Calculated properties

| crystal | symmetry | theory | result |
|---|---|---|---|
| Ba2Sn7 | R-3m | r2SCAN | free-carrier plasma energy without interband screening 3.51 eV; smallest eigenvalue of the unscreened plasma frequency tensor 3.13 eV; ħω of the lowest plasmon 11.23 eV; plasmonic figure of merit −ε′/ε″ at 633 nm 1.1; total solar absorptance of an opaque surface 24 %; T_lum (film thickness 10 nm) 22 % |
| tetragonal CuAg2Au | P4/nmm | r2SCAN | free-carrier plasma energy without interband screening 7.95 eV; smallest eigenvalue of the unscreened plasma frequency tensor 7.48 eV; plasmonic figure of merit −ε′/ε″ at 633 nm 4.6; total solar absorptance of an opaque surface 17 %; T_lum (film thickness 10 nm) 53 %; hyperbolic spectral bandwidth Δ(ħω) 0.00 eV |
| tetragonal FeCoPt2 | I4/mmm | r2SCAN | free-carrier plasma energy without interband screening 6.41 eV; total solar absorptance of an opaque surface 36 %; T_lum (film thickness 10 nm) 13 %; hyperbolic spectral bandwidth Δ(ħω) 0.00 eV; average interband ε₂ between 800 and 2500 nm 21 |
| hexagonal Mn3AlC2 | P6_3/mmc | r2SCAN | free-carrier plasma energy without interband screening 2.91 eV; smallest eigenvalue of the unscreened plasma frequency tensor 0.78 eV; ħω of the lowest plasmon 12.77 eV; total solar absorptance of an opaque surface 48 %; T_lum (film thickness 10 nm) 20 %; hyperbolic spectral bandwidth Δ(ħω) 0.07 eV |
| orthorhombic Ti5Sn2As2 | Cmce | r2SCAN | free-carrier plasma energy without interband screening 1.76 eV; smallest eigenvalue of the unscreened plasma frequency tensor 1.69 eV; ħω of the lowest plasmon 17.85 eV; total solar absorptance of an opaque surface 47 %; T_lum (film thickness 10 nm) 29 %; hyperbolic spectral bandwidth Δ(ħω) 0.00 eV |
| orthorhombic RuPdGaAl | Pmmm | r2SCAN | free-carrier plasma energy without interband screening 5.01 eV; smallest eigenvalue of the unscreened plasma frequency tensor 4.86 eV; ħω of the lowest plasmon 19.53 eV; plasmonic figure of merit −ε′/ε″ at 633 nm 0.05; total solar absorptance of an opaque surface 48 %; T_lum (film thickness 10 nm) 32 % |
| monoclinic MgCu3Al9 | C2/m | r2SCAN | free-carrier plasma energy without interband screening 5.81 eV; smallest eigenvalue of the unscreened plasma frequency tensor 5.04 eV; ħω of the lowest plasmon 15.63 eV; plasmonic figure of merit −ε′/ε″ at 633 nm 0.94; total solar absorptance of an opaque surface 19 %; T_lum (film thickness 10 nm) 10 % |
| tetragonal HfTaAl2 | P4/mmm | r2SCAN | free-carrier plasma energy without interband screening 6.06 eV; ħω of the lowest plasmon 17.97 eV; plasmonic figure of merit −ε′/ε″ at 633 nm 0.25; total solar absorptance of an opaque surface 39 %; T_lum (film thickness 10 nm) 29 %; hyperbolic spectral bandwidth Δ(ħω) 0.00 eV |
| ZrP2 | P4/nmm | r2SCAN | free-carrier plasma energy without interband screening 5.14 eV; smallest eigenvalue of the unscreened plasma frequency tensor 2.10 eV; ħω of the lowest plasmon 19.41 eV; total solar absorptance of an opaque surface 46 %; T_lum (film thickness 10 nm) 17 %; hyperbolic spectral bandwidth Δ(ħω) 0.32 eV |
| Ti6ZnAl | P4/mmm | r2SCAN | free-carrier plasma energy without interband screening 2.55 eV; smallest eigenvalue of the unscreened plasma frequency tensor 2.46 eV; ħω of the lowest plasmon 16.01 eV; plasmonic figure of merit −ε′/ε″ at 633 nm 0.11; total solar absorptance of an opaque surface 40 %; T_lum (film thickness 10 nm) 22 % |
| monoclinic Zr2AuGa3 | Cm | r2SCAN | free-carrier plasma energy without interband screening 3.16 eV; smallest eigenvalue of the unscreened plasma frequency tensor 2.88 eV; ħω of the lowest plasmon 15.07 eV; total solar absorptance of an opaque surface 46 %; T_lum (film thickness 10 nm) 22 %; hyperbolic spectral bandwidth Δ(ħω) 0.00 eV |
| tetragonal La3ZnAl2 | P4/mmm | r2SCAN | free-carrier plasma energy without interband screening 3.26 eV; smallest eigenvalue of the unscreened plasma frequency tensor 3.16 eV; ħω of the lowest plasmon 11.92 eV; plasmonic figure of merit −ε′/ε″ at 633 nm 0.07; total solar absorptance of an opaque surface 39 %; T_lum (film thickness 10 nm) 17 % |
| tetragonal BaMg12 | I4/mmm | r2SCAN | free-carrier plasma energy without interband screening 4.07 eV; smallest eigenvalue of the unscreened plasma frequency tensor 3.49 eV; ħω of the lowest plasmon 10.11 eV; plasmonic figure of merit −ε′/ε″ at 633 nm 1.6; total solar absorptance of an opaque surface 19 %; T_lum (film thickness 10 nm) 24 % |
| monoclinic Cu5Te2Se2 | C2/m | r2SCAN | free-carrier plasma energy without interband screening 3.36 eV; smallest eigenvalue of the unscreened plasma frequency tensor 2.39 eV; ħω of the lowest plasmon 2.20 eV; width of the transparent region above the plasmon frequency 0.00 eV; plasmonic figure of merit −ε′/ε″ at 633 nm 0.30; total solar absorptance of an opaque surface 49 % |
| orthorhombic TiPd6Cu5 | Cmmm | r2SCAN | free-carrier plasma energy without interband screening 4.31 eV; smallest eigenvalue of the unscreened plasma frequency tensor 3.81 eV; plasmonic figure of merit −ε′/ε″ at 633 nm 0.25; total solar absorptance of an opaque surface 35 %; T_lum (film thickness 10 nm) 15 %; hyperbolic spectral bandwidth Δ(ħω) 0.00 eV |
| monoclinic TiTa5C3 | C2/m | r2SCAN | free-carrier plasma energy without interband screening 4.27 eV; smallest eigenvalue of the unscreened plasma frequency tensor 3.61 eV; ħω of the lowest plasmon 21.91 eV; total solar absorptance of an opaque surface 46 %; T_lum (film thickness 10 nm) 25 %; hyperbolic spectral bandwidth Δ(ħω) 0.00 eV |
| rhombohedral Y8As4PSe3 | R-3m | r2SCAN | free-carrier plasma energy without interband screening 4.44 eV; ħω of the lowest plasmon 1.46 eV; width of the transparent region above the plasmon frequency 0.35 eV; total solar absorptance of an opaque surface 58 %; T_lum (film thickness 10 nm) 63 %; hyperbolic spectral bandwidth Δ(ħω) 0.00 eV |
| Hf2CuAl3 | Cm | r2SCAN | free-carrier plasma energy without interband screening 3.46 eV; smallest eigenvalue of the unscreened plasma frequency tensor 2.63 eV; ħω of the lowest plasmon 16.70 eV; total solar absorptance of an opaque surface 47 %; T_lum (film thickness 10 nm) 24 %; hyperbolic spectral bandwidth Δ(ħω) 0.00 eV |
| tetragonal Zn5Al | P4/mmm | r2SCAN | free-carrier plasma energy without interband screening 10.34 eV; smallest eigenvalue of the unscreened plasma frequency tensor 9.55 eV; ħω of the lowest plasmon 12.92 eV; plasmonic figure of merit −ε′/ε″ at 633 nm 4.2; total solar absorptance of an opaque surface 10 %; T_lum (film thickness 10 nm) 20 % |
| tetragonal BaPd4Ge4 | I4/m | r2SCAN | free-carrier plasma energy without interband screening 3.15 eV; smallest eigenvalue of the unscreened plasma frequency tensor 2.77 eV; ħω of the lowest plasmon 12.19 eV; plasmonic figure of merit −ε′/ε″ at 633 nm 0.41; total solar absorptance of an opaque surface 41 %; T_lum (film thickness 10 nm) 25 % |
| sillenite Bi12AlO20 | - | r2SCAN | free-carrier plasma energy without interband screening 1.03 eV; ħω of the lowest plasmon 0.57 eV; width of the transparent region above the plasmon frequency 0.00 eV; total solar absorptance of an opaque surface 83 %; T_lum (film thickness 10 nm) 91 %; average interband ε₂ between 800 and 2500 nm 0.71 |
| orthorhombic Y2RhIrSi4 | Amm2 | r2SCAN | free-carrier plasma energy without interband screening 5.10 eV; smallest eigenvalue of the unscreened plasma frequency tensor 2.82 eV; ħω of the lowest plasmon 18.09 eV; plasmonic figure of merit −ε′/ε″ at 633 nm 0.14; total solar absorptance of an opaque surface 42 %; T_lum (film thickness 10 nm) 34 % |
| tetragonal Nb2CrRu | P4/mmm | r2SCAN | free-carrier plasma energy without interband screening 4.18 eV; smallest eigenvalue of the unscreened plasma frequency tensor 3.90 eV; ħω of the lowest plasmon 10.90 eV; plasmonic figure of merit −ε′/ε″ at 633 nm 0.09; total solar absorptance of an opaque surface 37 %; T_lum (film thickness 10 nm) 14 % |
| tetragonal Ti4RuRh3 | P4/mmm | r2SCAN | free-carrier plasma energy without interband screening 5.07 eV; smallest eigenvalue of the unscreened plasma frequency tensor 4.04 eV; ħω of the lowest plasmon 10.85 eV; total solar absorptance of an opaque surface 44 %; T_lum (film thickness 10 nm) 24 %; hyperbolic spectral bandwidth Δ(ħω) 0.00 eV |
| monoclinic Mg2Ag2In | C2/c | r2SCAN | free-carrier plasma energy without interband screening 6.39 eV; smallest eigenvalue of the unscreened plasma frequency tensor 5.90 eV; ħω of the lowest plasmon 10.85 eV; plasmonic figure of merit −ε′/ε″ at 633 nm 0.45; total solar absorptance of an opaque surface 27 %; T_lum (film thickness 10 nm) 14 % |
| orthorhombic LaIrSb | Pnma | r2SCAN | free-carrier plasma energy without interband screening 3.12 eV; smallest eigenvalue of the unscreened plasma frequency tensor 2.53 eV; ħω of the lowest plasmon 14.80 eV; total solar absorptance of an opaque surface 52 %; T_lum (film thickness 10 nm) 35 %; hyperbolic spectral bandwidth Δ(ħω) 0.00 eV |
| TiCoB | Pnma | r2SCAN | free-carrier plasma energy without interband screening 2.97 eV; smallest eigenvalue of the unscreened plasma frequency tensor 2.68 eV; ħω of the lowest plasmon 20.44 eV; total solar absorptance of an opaque surface 42 %; T_lum (film thickness 10 nm) 17 %; hyperbolic spectral bandwidth Δ(ħω) 0.00 eV |
| tetragonal Mg2Pd5Bi | I4/mmm | r2SCAN | free-carrier plasma energy without interband screening 4.67 eV; smallest eigenvalue of the unscreened plasma frequency tensor 4.58 eV; plasmonic figure of merit −ε′/ε″ at 633 nm 0.40; total solar absorptance of an opaque surface 36 %; T_lum (film thickness 10 nm) 24 %; hyperbolic spectral bandwidth Δ(ħω) 0.00 eV |
| Sc2RhGe3 | Cm | r2SCAN | free-carrier plasma energy without interband screening 3.28 eV; smallest eigenvalue of the unscreened plasma frequency tensor 2.84 eV; ħω of the lowest plasmon 17.07 eV; total solar absorptance of an opaque surface 41 %; T_lum (film thickness 10 nm) 20 %; hyperbolic spectral bandwidth Δ(ħω) 0.00 eV |
| monoclinic Sc2RuGe2 | C2/m | r2SCAN | free-carrier plasma energy without interband screening 1.98 eV; smallest eigenvalue of the unscreened plasma frequency tensor 1.60 eV; ħω of the lowest plasmon 17.35 eV; total solar absorptance of an opaque surface 50 %; T_lum (film thickness 10 nm) 27 %; hyperbolic spectral bandwidth Δ(ħω) 0.00 eV |
| HfCoNi2 | P4/mmm | r2SCAN | free-carrier plasma energy without interband screening 3.43 eV; smallest eigenvalue of the unscreened plasma frequency tensor 3.29 eV; ħω of the lowest plasmon 15.74 eV; total solar absorptance of an opaque surface 43 %; T_lum (film thickness 10 nm) 9 %; hyperbolic spectral bandwidth Δ(ħω) 0.00 eV |
| orthorhombic Sr2Pd3P3 | Immm | r2SCAN | free-carrier plasma energy without interband screening 3.14 eV; smallest eigenvalue of the unscreened plasma frequency tensor 2.02 eV; ħω of the lowest plasmon 14.82 eV; total solar absorptance of an opaque surface 55 %; T_lum (film thickness 10 nm) 44 %; hyperbolic spectral bandwidth Δ(ħω) 0.00 eV |